Computed values

monoclinic YAg3P2S8 (space group C2/c)
functional: DFT (r2SCAN)
electron density of states mass: 1.5 m_e
effective density of conduction states at 300 K: 4.5e+19 per cm³
distance to the next conduction band: 0.00 eV
hole mass: 4.1 m_e
hole density of states mass: 6.7 m_e
effective density of valence states at 300 K: 4.3e+20 per cm³